With r2SCAN, we obtain for L12 Pt3Mn in Pm-3m (no spin) a density of states within about 0.4 eV of the Fermi energy of 1.830 states/eV per atom and an energy relative to the FM-initialized state of 2703 meV per Mn atom.
Calculations on orthorhombic NbVO$_{4}$ in Pmma, #51 with PBE yield a density of states within about 0.4 eV of the Fermi energy of 0.412 states/eV per atom, a degree of spin polarisation around E$_{F}$ of 51.19 % and a maximum site-projected spin moment of 1.079 μB.
Calculations on trigonal Pb$_{6}$GaAlZr$_{10}$ in P$\bar{3}$1m, #162 (in the unit cell of Zr$_{10}$AlGaSn$_{6}$) with PBEsol yield a density of states within about 0.4 eV of the Fermi energy of 0.587 states/eV per atom.
Calculations on MnFe2PdNi8 in P4mm with vdW-DF-cx yield a density of states within about 0.4 eV of the Fermi energy of 0.880 states/eV per atom, a degree of spin polarisation around E$_{F}$ of -39.29 % and a maximum site-projected spin moment of 3.178 μB.
Calculations on rhombohedral Ni$_{2}$CoRu$_{2}$Si$_{10}$ in R3m, #160 with vdW-DF-C09 yield a density of states within about 0.4 eV of the Fermi energy of 0.350 states/eV per atom.
With MS2, we obtain for orthorhombic MoTaV$_{2}$O$_{8}$ in Cmmm, #65 a density of states within about 0.4 eV of the Fermi energy of 0.232 states/eV per atom, a degree of spin polarisation around E$_{F}$ of 89.85 % and a maximum site-projected spin moment of 1.591 μB.
Calculations on C14 Os$_{2}$Y in P6$_{3}$/mmc, #194 (-4.5% (0001) biaxial strain, out-of-plane dimension fixed) with LDA yield a density of states within about 0.4 eV of the Fermi energy of 0.708 states/eV per atom, an E$_{strain}$ of 142.0 meV/atom and a mean biaxial stress (tension positive) of -32.99 GPa.
Calculations on cubic Ga$_{3}$O$_{4}$ in Fd$\bar{3}$m, #227 with PBEsol yield a density of states within about 0.4 eV of the Fermi energy of 0.202 states/eV per atom.
Calculations on trigonal InAg$_{5}$PO$_{6}$ in P312, #149 with LDA yield a density of states within about 0.4 eV of the Fermi energy of 0.159 states/eV per atom.
With PBE, we obtain for monoclinic Al$_{4}$NbMo in P2, #3 (at 5 GPa) a density of states within about 0.4 eV of the Fermi energy of 0.751 states/eV per atom.
With r2SCAN, we obtain for orthorhombic TaW$_{4}$Si$_{7}$ in Amm2, #38 (at 4 GPa) a density of states within about 0.4 eV of the Fermi energy of 0.313 states/eV per atom.
With RPBE, we obtain for orthorhombic CoRh in Imma, #74 a density of states within about 0.4 eV of the Fermi energy of 1.431 states/eV per atom, a degree of spin polarisation around E$_{F}$ of -26.10 % and a maximum site-projected spin moment of 1.872 μB.
Calculations on monoclinic Pt$_{7}$HfSi$_{8}$ in Pm, #6 with r2SCAN yield a density of states within about 0.4 eV of the Fermi energy of 0.328 states/eV per atom.
With r2SCAN, we obtain for RuCo2NiSi8 in P2/m a density of states within about 0.4 eV of the Fermi energy of 0.323 states/eV per atom.
Calculations on orthorhombic ZrP$_{2}$ in Pnma, #62 with r2SCAN yield a density of states within about 0.4 eV of the Fermi energy of 0.146 states/eV per atom.
With PBEsol, we obtain for hexagonal ZrHf$_{7}$N$_{8}$ in P$\bar{6}$m2, #187 (+2% (10$\bar{1}$0) biaxial strain, out-of-plane dimension fixed) a density of states within about 0.4 eV of the Fermi energy of 0.259 states/eV per atom, an E$_{strain}$ of 18.67 meV/atom and a mean biaxial stress (tension positive) of 12.71 GPa.
Calculations on orthorhombic Bi$_{6}$Cd$_{8}$NaCs in Pmmm, #47 ((001) plane strained biaxially by +1.5%) with PBE yield a density of states within about 0.4 eV of the Fermi energy of 0.292 states/eV per atom and a mean biaxial stress (tension positive) of 0.183 GPa.
Calculations on Ti2GeSi3 in P2/c (+3% biaxial strain in the (001) plane, other dimensions held) with PBEsol yield a density of states within about 0.4 eV of the Fermi energy of 0.371 states/eV per atom, an E$_{strain}$ of 23.32 meV/atom and a mean biaxial stress (tension positive) of 8.561 GPa.
With PBE+D3(BJ), we obtain for monoclinic MoW$_{3}$S$_{2}$Te$_{6}$ in Pm, #6 (+2% (001) biaxial strain, out-of-plane dimension fixed) a density of states within about 0.4 eV of the Fermi energy of 0.325 states/eV per atom, an E$_{strain}$ of 10.85 meV/atom and a mean biaxial stress (tension positive) of 3.711 GPa.
Calculations on orthorhombic Bi$_{3}$GaIn$_{2}$ in C222, #21 ((100) plane strained biaxially by -1.6%) with PBE+D3(BJ) yield a density of states within about 0.4 eV of the Fermi energy of 0.374 states/eV per atom.
Calculations on hexagonal FeSc$_{2}$O$_{3}$S in P$\bar{6}$m2, #187 (treated as non-magnetic) with MS2 yield a density of states within about 0.4 eV of the Fermi energy of 0.621 states/eV per atom.
Calculations on orthorhombic W$_{2}$C (under uniaxial strain of +2.4% in the [001] direction) with PBE yield a density of states within about 0.4 eV of the Fermi energy of 0.473 states/eV per atom.
Calculations on orthorhombic Ru$_{6}$MgAs$_{2}$P$_{2}$ in Amm2, #38 ((001) plane strained biaxially by +2%) with r2SCAN yield a density of states within about 0.4 eV of the Fermi energy of 0.589 states/eV per atom.
Calculations on monoclinic Ga$_{13}$Fe in C2/m, #12 with PBEsol yield a density of states within about 0.4 eV of the Fermi energy of 0.416 states/eV per atom.
With PBEsol, we obtain for LuVIn in Fmm2 (+0.75% biaxial strain in the (010) plane) a density of states within about 0.4 eV of the Fermi energy of 0.707 states/eV per atom, a maximum site-projected spin moment of 2.109 μB, an E$_{strain}$ of 1.261 meV/atom and a mean biaxial stress (tension positive) of 1.202 GPa.
Calculations on trigonal PbSi$_{5}$Ge$_{6}$ in P3m1, #156 (under uniaxial strain of -2% in the [0001] direction) with PBE yield a density of states within about 0.4 eV of the Fermi energy of 0.106 states/eV per atom, an E$_{strain}$ of 3.020 meV/atom and a uniaxial stress (tension positive) of -1.990 GPa.
Calculations on tetragonal Ni$_{3}$PtSi$_{8}$ in P4/mmm, #123 with revTPSS yield a density of states within about 0.4 eV of the Fermi energy of 0.305 states/eV per atom.
Calculations on orthorhombic Al$_{4}$NiIr$_{2}$Mn in Cmmm, #65 with PBE yield a density of states within about 0.4 eV of the Fermi energy of 0.436 states/eV per atom, a degree of spin polarisation around E$_{F}$ of -34.18 % and a maximum site-projected spin moment of 1.186 μB.
With PBE, we obtain for orthorhombic Zr$_{3}$Mg$_{2}$Ba$_{3}$Sb$_{10}$ in Amm2, #38 a density of states within about 0.4 eV of the Fermi energy of 0.560 states/eV per atom.
Calculations on monoclinic Ni$_{7}$IrSi$_{8}$ in Cm, #8 with PW91 yield a density of states within about 0.4 eV of the Fermi energy of 0.289 states/eV per atom.
Calculations on monoclinic Ni$_{3}$IrSi$_{4}$ in Cc, #9 with SCAN yield a density of states within about 0.4 eV of the Fermi energy of 0.259 states/eV per atom.
Calculations on ReMo₃Se₈ in Imm2 with GFN1-xTB (tight binding) (remark: doubtful: it relaxed to a cell whose proportions differ from the given one's by over 8%) yield a density of states within about 0.4 eV of the Fermi energy of 0.276 states/eV per atom.